Y2Co17 (space group R-3m), (10-11) surface, ending in half a plane of Co over YCo2; r2SCAN meta-GGA; E_surf: 2.03 J/m^2
Al2(CN2)3 (space group R-3c), (01-12) surface, ending in N over C; r2SCAN meta-GGA; E_surf: 0.54 J/m^2
Sr2WO5 (space group Pnma), (100) surface, ending in half a plane of O over Sr; r2SCAN meta-GGA; E_surf: 0.77 J/m^2
DyB₂C₂(001) slab (space group P4/mbm), terminated by half a layer of Dy over B₂C₂; r2SCAN meta-GGA; E_surf: 1.81 J/m^2
Ag₃F₈(101̄) slab (space group P2₁/c), terminated by half a layer of Ag over AgF₃; r2SCAN meta-GGA; E_surf: 0.32 J/m^2
copper cadmium germanium sulfide(001) slab (space group I4̄2m), terminated by half a layer of Cu over 2 S; r2SCAN meta-GGA; E_surf: 0.38 J/m^2
Rb3Nb2Br9 (space group P63/mmc), (10-10) surface, ending in Br over half a plane of Rb and 4 Br; r²SCAN+rVV10; E_surf: 0.17 J/m^2
SnSO4 (space group P-1), (001) surface, ending in O over Sn; r²SCAN+rVV10; E_surf: 0.17 J/m^2